alpha-alumina, complex of yttrium replacing aluminum and magnesium replacing aluminum, charge +1, spin 1, about C1 symmetry, nucleus: O with 3 Al at 1.88 to 2.13 Å, with the most spin; PBEsol on HSE06 geometries; ¹⁷O Fermi contact term -12.9 MHz; ¹⁷O anisotropic hfi parameter (A∥ − a)/2 -39.9 MHz; e²qQ/h for ¹⁷O -7.47 MHz; integrated spin magnetization in the atom's Voronoi volume 0.522 electrons
ferroelectric orthorhombic hafnium oxide, complex of titanium replacing hafnium and fluorine replacing oxygen, charge 0, spin 1/2, on the O site with 3 Hf at a mean 2.10 Å, about C1 symmetry, nucleus: O with 2 Hf at 2.01 to 2.09 Å and 1 Ti at 2.12 Å, 2.12 Å from the atom with the most spin; r2SCAN on HSE06 geometries (remark: the electron may be partly the host's own; in a test radical the isotropic part was over 25% off the all-electron value); ¹⁷O Fermi contact term 0.00 MHz; ¹⁷O anisotropic hfi parameter (A∥ − a)/2 -1.92 MHz
monoclinic zirconia in P21/c, complex of silicon replacing zirconium and niobium replacing zirconium, charge -1, spin 1, about C1 symmetry, nucleus: O with 3 Zr at 2.14 to 2.22 Å and 1 Nb at 2.21 Å, 2.21 Å from the atom with the most spin; r2SCAN on HSE06 geometries (remark: in a test radical the isotropic part was over 25% off the all-electron value); ¹⁷O Fermi contact term -1.53 MHz; ¹⁷O anisotropic hfi parameter (A∥ − a)/2 -2.39 MHz
HfZrO4 in Pc, C on O's site next to Y on Hf's site, polar orthorhombic phase, Hf and Zr in alternate (001) planes, charge 0, spin 1/2, on the O site with 2 Hf and 2 Zr at a mean 2.19 Å, about C1 symmetry, nucleus: O with 2 Zr at 1.99 to 2.15 Å and 1 Y at 2.25 Å, 2.62 Å from the atom with the most spin; DD-PBE0 on HSE06 geometries (remark: this charge is never the stable one); ¹⁷O Fermi contact term -16.8 MHz; ¹⁷O anisotropic hfi parameter (A∥ − a)/2 -5.27 MHz; integrated spin magnetization in the atom's Voronoi volume 0.036 electrons